In2Al2As3Sb (Amm2)
functional: DFT-PBEsol
Voigt–Reuss–Hill shear modulus: 28.91 GPa
Hill Young's modulus E_H: 74.38 GPa
Poisson's ratio ν_H in the Hill approximation: 0.286
H_V (empirical estimate): 4.366 GPa

La2FeGe4 (Amm2)
functional: MACE-MPA-0 (machine-learned potential)
Voigt–Reuss–Hill shear modulus: 39.90 GPa
Hill Young's modulus E_H: 100.1 GPa
Poisson's ratio ν_H in the Hill approximation: 0.254
v_L (polycrystal): 4.252 km/s
transverse elastic wave velocity in the polycrystal: 2.441 km/s
Θ_D (elastic): 287.6 K

Hg3STe2 (I-4m2)
functional: DFT-PBEsol
Voigt–Reuss–Hill shear modulus: 13.50 GPa
Hill Young's modulus E_H: 36.94 GPa
elastic stiffness constant C11: 72.06 GPa
elastic stiffness constant C12: 28.53 GPa
elastic stiffness constant C13: 40.79 GPa
elastic stiffness constant C33: 54.82 GPa

KPbBr3 (Cmcm)
functional: PET-MAD-S 1.6 (machine-learned potential)
Voigt–Reuss–Hill shear modulus: 7.77 GPa
Hill Young's modulus E_H: 20.62 GPa
Poisson's ratio ν_H in the Hill approximation: 0.328
v_L (polycrystal): 2.568 km/s
transverse elastic wave velocity in the polycrystal: 1.301 km/s
Θ_D (elastic): 132.5 K

Ca2ZrSnP4 (P2/m)
functional: MACE-MPA-0 (machine-learned potential)
Voigt–Reuss–Hill shear modulus: 36.06 GPa
Hill Young's modulus E_H: 91.58 GPa
highest zone-center phonon frequency of the computed cell: 284.2 1/cm
Poisson's ratio ν_H in the Hill approximation: 0.270
v_L (polycrystal): 5.418 km/s
transverse elastic wave velocity in the polycrystal: 3.042 km/s

CaMgZn2Al (I-4m2)
functional: SevenNet-l3i5 (machine-learned potential)
Voigt–Reuss–Hill shear modulus: 17.99 GPa
Hill Young's modulus E_H: 47.89 GPa
elastic stiffness constant C11: 59.43 GPa
elastic stiffness constant C12: 45.46 GPa
elastic stiffness constant C13: 34.17 GPa
elastic stiffness constant C33: 78.90 GPa

Ga5PAs2Sb2 (Cm)
functional: MACE-MPA-0 (machine-learned potential)
Voigt–Reuss–Hill shear modulus: 30.23 GPa
Hill Young's modulus E_H: 76.99 GPa
Poisson's ratio ν_H in the Hill approximation: 0.274
H_V (empirical estimate): 4.564 GPa
v_L (polycrystal): 4.372 km/s
transverse elastic wave velocity in the polycrystal: 2.441 km/s

Ag2SnSe3 (Imm2)
functional: PET-OMat-S (machine-learned potential)
Voigt–Reuss–Hill shear modulus: 12.45 GPa
Hill Young's modulus E_H: 34.06 GPa
Poisson's ratio ν_H in the Hill approximation: 0.368
v_L (polycrystal): 3.290 km/s
transverse elastic wave velocity in the polycrystal: 1.503 km/s
Θ_D (elastic): 164.7 K

ScFeAl2 (P4/mmm)
functional: PET-OMat-S (machine-learned potential)
remark: doubtful: it relaxed to a cell whose proportions differ from the given one's by over 8%
Voigt–Reuss–Hill shear modulus: 67.84 GPa
Hill Young's modulus E_H: 166.7 GPa
elastic stiffness constant C11: 166.0 GPa
elastic stiffness constant C12: 75.96 GPa
elastic stiffness constant C13: 69.97 GPa
elastic stiffness constant C33: 158.4 GPa

AuAg6In2 (C2/m)
functional: PET-OMat-S (machine-learned potential)
Voigt–Reuss–Hill shear modulus: 19.02 GPa
Hill Young's modulus E_H: 53.14 GPa
Poisson's ratio ν_H in the Hill approximation: 0.397
v_L (polycrystal): 3.253 km/s
transverse elastic wave velocity in the polycrystal: 1.346 km/s
Θ_D (elastic): 170.3 K

W2CoNi (C2/m)
functional: MACE-MPA-0 (machine-learned potential)
Voigt–Reuss–Hill shear modulus: 51.52 GPa
Hill Young's modulus E_H: 145.5 GPa
Poisson's ratio ν_H in the Hill approximation: 0.412
v_L (polycrystal): 4.820 km/s
transverse elastic wave velocity in the polycrystal: 1.867 km/s
Θ_D (elastic): 263.8 K

Fe2Pd8Al (C2/m)
functional: EAM (force field)
Voigt–Reuss–Hill shear modulus: 48.80 GPa
Hill Young's modulus E_H: 133.9 GPa
Poisson's ratio ν_H in the Hill approximation: 0.372
v_L (polycrystal): 4.797 km/s
transverse elastic wave velocity in the polycrystal: 2.164 km/s
Θ_D (elastic): 299.0 K

Cd5S3Te2 (R3m)
functional: DFT-PBEsol
Voigt–Reuss–Hill shear modulus: 15.30 GPa
Hill Young's modulus E_H: 41.68 GPa
elastic stiffness constant C11: 74.99 GPa
elastic stiffness constant C12: 39.50 GPa
elastic stiffness constant C13: 35.56 GPa
elastic stiffness constant C33: 83.09 GPa

Pd3AgCu2 (P-3m1)
functional: EAM (force field)
Voigt–Reuss–Hill shear modulus: 41.41 GPa
Hill Young's modulus E_H: 114.0 GPa
elastic stiffness constant C11: 230.8 GPa
elastic stiffness constant C12: 130.9 GPa
elastic stiffness constant C13: 109.1 GPa
elastic stiffness constant C33: 234.7 GPa

BaSrO2 (P4/mmm)
functional: MACE-MPA-0+D3(BJ) (machine-learned potential)
Voigt–Reuss–Hill shear modulus: 45.50 GPa
Hill Young's modulus E_H: 114.4 GPa
elastic stiffness constant C11: 136.2 GPa
elastic stiffness constant C12: 55.91 GPa
elastic stiffness constant C13: 42.63 GPa
elastic stiffness constant C33: 152.7 GPa

Sr6LiMgIn4 (C2/m)
functional: MACE-MPA-0 (machine-learned potential)
Voigt–Reuss–Hill shear modulus: 16.86 GPa
Hill Young's modulus E_H: 40.99 GPa
highest zone-center phonon frequency of the computed cell: 217.9 1/cm
energy relative to the composition-weighted average of Sr3MgIn2 and Sr3LiIn2 in their Cmmm forms: -0.440 meV per atom
Poisson's ratio ν_H in the Hill approximation: 0.216
v_L (polycrystal): 3.391 km/s

half-Heusler LiMgBi
functional: DFT-PBEsol
Voigt–Reuss–Hill shear modulus: 22.64 GPa
Hill Young's modulus E_H: 55.58 GPa
elastic stiffness constant C11: 58.42 GPa
elastic stiffness constant C12: 21.82 GPa
elastic stiffness constant C44: 26.10 GPa
Poisson's ratio ν_H in the Hill approximation: 0.228

Sc6IrRh3Cu2 (Cm)
functional: SevenNet-0 (machine-learned potential)
Voigt–Reuss–Hill shear modulus: 20.31 GPa
Hill Young's modulus E_H: 57.79 GPa
highest zone-center phonon frequency of the computed cell: 200.8 1/cm
energy relative to the composition-weighted average of Sc3Ir2Cu and Sc3Rh2Cu in their Cmmm forms: -5.518 meV per atom
Poisson's ratio ν_H in the Hill approximation: 0.423
v_L (polycrystal): 4.581 km/s

SrAuP (P-6m2)
functional: MACE-MPA-0 (machine-learned potential)
Voigt–Reuss–Hill shear modulus: 33.02 GPa
Hill Young's modulus E_H: 84.45 GPa
elastic stiffness constant C11: 126.0 GPa
elastic stiffness constant C12: 53.64 GPa
elastic stiffness constant C13: 35.12 GPa
elastic stiffness constant C33: 87.76 GPa

KCd2Zn2As3 (R-3m)
functional: PET-MAD-S 1.6 (machine-learned potential)
Voigt–Reuss–Hill shear modulus: 22.47 GPa
Hill Young's modulus E_H: 57.43 GPa
elastic stiffness constant C11: 95.19 GPa
elastic stiffness constant C12: 32.21 GPa
elastic stiffness constant C13: 20.32 GPa
elastic stiffness constant C33: 62.95 GPa

V2MoWPd8 (I4/mmm)
functional: SevenNet-l3i5 (machine-learned potential)
Voigt–Reuss–Hill shear modulus: 56.67 GPa
Hill Young's modulus E_H: 156.2 GPa
highest zone-center phonon frequency of the computed cell: 254.4 1/cm
energy relative to the composition-weighted average of VWPd4 and VMoPd4 in their P4/mmm forms: -4.354 meV per atom
Poisson's ratio ν_H in the Hill approximation: 0.378

Cd3Zn2S2Te3 (R3m)
functional: Stillinger-Weber (force field)
Voigt–Reuss–Hill shear modulus: 23.99 GPa
Hill Young's modulus E_H: 63.16 GPa
elastic stiffness constant C11: 89.22 GPa
elastic stiffness constant C12: 40.58 GPa
elastic stiffness constant C13: 39.53 GPa
elastic stiffness constant C33: 99.16 GPa

InGa4As5 (I-4m2)
functional: SevenNet-l3i5 (machine-learned potential)
Voigt–Reuss–Hill shear modulus: 28.02 GPa
Hill Young's modulus E_H: 72.23 GPa
elastic stiffness constant C11: 98.54 GPa
elastic stiffness constant C12: 30.58 GPa
elastic stiffness constant C13: 43.14 GPa
elastic stiffness constant C33: 82.97 GPa

Cs2In2As2O (C2/m)
functional: MACE-MPA-0 (machine-learned potential)
Voigt–Reuss–Hill shear modulus: 14.76 GPa
Hill Young's modulus E_H: 36.79 GPa
Poisson's ratio ν_H in the Hill approximation: 0.246
v_L (polycrystal): 2.925 km/s
transverse elastic wave velocity in the polycrystal: 1.698 km/s
Θ_D (elastic): 179.3 K